DFT results

At the r2SCAN meta-GGA level, an O atom (bonded to 1 In, 1 Ga and 2 Zn; 2.50 Å from the defect) at interstitial H (charge -1; as H on metal; nearest metals Zn at 1.7 Å, Ga at 1.8 Å, Zn at 2.2 Å, Ga at 2.9 Å and Ga at 3.1 Å) in reduced-density amorphous InGaZnO4 (ρ = 5.53 g cm⁻³) (remark: such values missed their lab check; a learned potential made the glass; usually not the lowest form at this charge) shows a quadrupole coupling C_Q of ¹⁷O of 3.51 MHz and a field-gradient asymmetry η of 0.60. According to rev-vdW-DF2, the reaction CH2CHCHC* → CHCHCHC* + H* on Si-terminated C54-TiSi2(111) has a C-H distance in the transition state (breaking bond) of 1.56 Å, a magnitude of the transition state's imaginary frequency (rigid slab) of 1033 cm-1, a net Bader charge on the adsorbate in the transition state of -2.80 e and a zero-point correction to the forward barrier of -0.19 eV. At the CCSD(T)//ωB97X-D3(BJ) level, the dissociation of SeO2Cl2 into SeOCl2 and O in the gas phase (remark: not checked against measurements) shows a bond dissociation energy at 0 K of 2.29 eV. According to RPBE ΔSCF on r2SCAN+rVV10 geometries, an N atom (bonded to 2 O) of intact adsorbed NO2 on clean Cu(111) surface (adsorption density 1.14 nm⁻²) (remark: not checked against measurements) has a core-level N 1s binding-energy shift (relative to N bonded to 3 H in gaseous NH3, after adding the adsorbate-free surface's work function) of -0.44 eV. At the r2SCAN+rVV10 level, Sc-doped wurtzite Zn0.67Mg0.33O with Sc on 4.17% of cation sites and charge-compensating vacancies on 2.08% of cation sites (zero external stress, random alloy modelled by one Zn29Mg16Sc2O48 SQS) (remark: not checked against measurements) shows a longitudinal sound speed along c at open circuit of 6.52 km/s. At the transition-state theory on PBE0-D3(BJ) level, the gas-phase reaction Bi(NEt2)3 + H2O → Bi(NEt2)2(OH) + HNEt2 (remark: not checked against measurements; the reactants first form a complex; the barrier from the reactants' complex may be much higher) shows a log10 of the rate per molecule in s⁻¹ under 100 Pa of the co-reactant (200 °C) of 2.8, a log10 of the rate per molecule in s⁻¹ under 100 Pa of the co-reactant (300 °C) of 2.7 and a log10 of the rate per molecule in s⁻¹ under 100 Pa of the co-reactant (400 °C) of 2.6. According to r2SCAN on r2SCAN+rVV10 geometries, the reaction Al-O + HCl → Al-Cl + H-O of one molecule with one Al-O bond in glassy Al2O3 (one scissile bond of 1.77 Å selected for a low-lying transition state, with 4 O around the target Al and 3 Al around the leaving O, whose other bonds are at 91° and 138° to it) (remark: the same calculation in r2SCAN+rVV10 missed its lab check on reaction energies; a learned potential made the glass; other bonds change too; the search is unsure in glasses with a metal; the molecule falls apart with next to no barrier; the attacked bond doesn't fully break) has a reaction energy (from the free gas and the empty glass, negative if favourable) of 0.17 eV. At the HISS level, one added water molecule (whole or as two hydroxyls) in amorphous In-Zn oxide (In:Zn = 1:1) (averaged over sites lining the voids) (remark: a learned potential made the glass; not checked against measurements, and a related check on crystals missed) shows an energy as two hydroxyls less that as the whole molecule of -0.74 eV. According to BEEF-vdW on rev-vdW-DF2 geometries, an ordered monolayer of the phosphonic acid C12H11O3P (R-PO(OH)2 → RPO3H* + ½ H2, R = biphenyl-4-yl) on bare Ru(0001) surface (Γ = 4.54 molecules nm⁻², 2/cell) (remark: not checked against measurements) has a reaction energy per molecule (from the uncoated surface and the gas, negative if favourable) of -1.76 eV and a work function of the uncoated surface of 5.23 eV. According to r2SCAN+rVV10, the reaction Al* + F* + Zn(C2H5)2(g) → Al(C2H5)* + ZnF(C2H5)(g) at the added Al atom (originally bonded to 5 F) on α-AlF3(01-12) with one added AlF3 unit (1.92 nm² cell) (remark: not checked against measurements) has a reaction energy of the ligand's uptake of 0.64 eV. According to PBEsol + Landauer transport, boron at a Σ5 coincidence-site-lattice symmetric tilt boundary in fcc Ir, (310) plane and [001] tilt axis (solute in interstitial positions, 1.07 per nm² of boundary area) (remark: the same calculation in r2SCAN missed its lab check on pure metals' clean boundaries; may not be converged) has a specific resistance added to the clean boundary's of -0.002 fΩ m², a specific resistance of 0.782 fΩ m², a mean electron reflection probability of 61.7 % and a Landauer conductance per area of 0.7885 ×10¹⁵ S/m². At the DFT (PBEsol) level, polar orthorhombic ZrO2 (space group 29) with cation-site Mg at 3.12% and compensating O vacancies on 1.56% of the O sublattice (film orientation (001), biaxial strain 0%, alloy model: one Zr31MgO63 SQS, domain state: single, tensor axes: 1 = long axis, 3 = P direction from the fluorite reference) (remark: not checked against measurements) shows a piezoelectric constant d33,f of a clamped film (along its normal) of -3.83 pm/V. At the LAK + a wind-force scattering model level, the migration of a lattice Rh atom into a neighboring V_Rh site in rhodium silicide (space group #62) (d = 3.09 Å, Δ(x, y, z) = (0, -1, 0) in fractional coordinates) (remark: the same calculation in r2SCAN missed its lab check; may be far off, as the crystal has few carriers; its sign is often wrong in transition metals) shows an electron-wind coefficient K, the wind's effective charge times the resistivity (negative if pushed along the electron flow) (current along the jump) of -96 μΩ cm. According to r2SCAN ΔSCF on r2SCAN+rVV10 geometries, an N atom (bonded to 2 C and Si, and to Mo of the surface) of intact adsorbed SiMe3(NEt2) on bare Mo(110) (coverage 0.89 per nm²) (remark: not checked against measurements) has a core-level N 1s binding-energy shift (relative to N bonded to 2 C and Si in gaseous SiMe3(NEt2), after adding the adsorbate-free surface's work function) of 0.60 eV, an initial-state part of the N 1s shift (relative to N bonded to 2 C and Si in gaseous SiMe3(NEt2), after adding the adsorbate-free surface's work function) of 2.93 eV and a final-state (screening) part of the N 1s shift (relative to N bonded to 2 C and Si in gaseous SiMe3(NEt2), after adding the adsorbate-free surface's work function) of -2.33 eV. According to r2SCAN+rVV10, the etch step (*O)3Si(CH3) + H(g) → (*O)3Si(CH2•) + H2(g) (H• taking H) on OH-terminated SiO2(101) (α-cristobalite, single silanols, 4.9 OH nm⁻²) (1.63 nm² surface cell) has a highest occupied level of the slab (after the step, with any gaseous product gone, relative to vacuum) of -6.42 eV, a lowest unoccupied level of the slab (after the step, with any gaseous product gone, relative to vacuum) of -3.19 eV and a change in the cell's outward dipole (after the step, with any gaseous product gone, from the surface before the step) of 0.00 e Å. At the HSE06 ΔSCF on r2SCAN geometries level, an In atom (with a share of the trapped electrons; neighbours O at 2.07, 2.22 and 2.39 Å; nearest metal Zn at 2.75 Å; 1.7 Å from the defect) at an O vacancy (charge 0; the missing O was bonded to 1 In, 2 Ga and 1 Zn; nearest metals In at 1.7 Å, Ga at 2.0 Å, Zn at 2.1 Å, Ga at 2.2 Å and In at 3.7 Å) in amorphous oxide with a metal composition of In:Ga:Zn = 3:1:2 (remark: not checked against measurements; a learned potential made the glass; it may ionize in a larger cell) shows a core-level In 3d binding-energy shift (relative to its element's mean in the defect-free film) of -0.74 eV.